Computed values

1. KNaO₅SmTa in No. 129, hydrogen at an interstitial site: r2SCAN with HSE06 band edges (remark: 4f levels left out) transition level ε(+/−) measured from the VBM 3.22 eV, transition level ε(+/−) measured down from the CBM 1.85 eV
2. Br₉RbTi₂ in No. 13, aluminum atom occupying a titanium lattice site: r2SCAN+rVV10 with HSE06 band edges (remark: further charges may be stable) number of unpaired spins in charge state 0 1, number of unpaired spins in charge state -1 0.00
3. PdSeO4 in C2/c, N on O's site, site 8f at 0.02 0.23 0.08, in equilibrium with the phases into which the crystal would decompose: r2SCAN with HSE06 band edges defect formation energy of the +1 charge state for EF at the valence band edge 2.67 eV, defect formation energy of the 0 charge state for EF at the valence band edge 3.64 eV, defect formation energy of the -1 charge state for EF at the valence band edge 6.01 eV
4. CsSbH2Cl8 in P-1, Mo on Sb's site, in equilibrium with the phases into which the crystal would decompose: r2SCAN+rVV10 with HSE06 band edges defect formation energy of the +1 charge state for EF at the valence band edge -1.31 eV, defect formation energy of the 0 charge state for EF at the valence band edge -0.02 eV, defect formation energy of the -1 charge state for EF at the valence band edge 2.88 eV, defect formation energy of the -2 charge state for EF at the valence band edge 6.86 eV, defect formation energy of the -3 charge state for EF at the valence band edge 10.37 eV
5. AgInSeTe in No. 9, (111̄) slab, top layer Ag, then Se and Ag, from the bulk band edges: r2SCAN+rVV10 electron affinity 4.86 eV
6. Ta3Ga2 in P4/mbm, (211) surface, ending in half a plane of Ta over Ta and 2 Ga: r2SCAN meta-GGA E_vac − EF 4.48 eV
7. CdNi2Cl6 in P-31m: r2SCAN+U+rVV10 monolayer electron affinity 4.51 eV, net moment μ_net of the free-standing layer 4 μB per formula unit, vertical distance between the top and bottom atoms of a layer 2.74 Å, strain ε of the layer when freed from the bulk 0.0 %, center-to-center distance between adjacent layers in the bulk 5.82 Å, closest interlayer contact distance 3.56 Å
8. Ga₂S₅Sr₂ in No. 61, (100) slab, top layer a half layer of Sr₂S₂, then Ga, S, S, Ga, S, Sr₂S₂, S, Ga, S, S, Ga, Sr₂S₂ and Ga, from the bulk band edges: r2SCAN meta-GGA electron affinity 1.72 eV
9. rock-salt calcium monoselenide in No. 225, yttrium atom occupying a calcium lattice site: r2SCAN+rVV10 with HSE06 band edges transition level ε(+/0) measured from the VBM 2.92 eV, transition level ε(+/0) measured down from the CBM 0.05 eV
10. EuF2 in Fm-3m: r2SCAN meta-GGA energy above the hull (EAH) 0.0 meV/atom, atomisation energy per atom 5.40 eV/atom, crystallographic density Dx 6.44 g/cc; vs experimental value: density 6.32 g/cm³ (fluorite, 300 K, X-ray density)
11. O₈Pb₂Ti₃ in No. 12, vacant titanium site, site multiplicity 4, Wyckoff letter h, frac. coords 0 0.26 0.5: r2SCAN+rVV10 with HSE06 band edges (remark: further charges may be stable) FWHM at room temperature of the luminescence from electron capture by a centre of charge -2 0.65 eV
12. O₁₂ScY₇ in No. 15, Vac_Y migration, ion charge: 3, path: the easiest: HSE06 on a learned potential's paths Em (hops between the migrating species' own sites only) 2.55 eV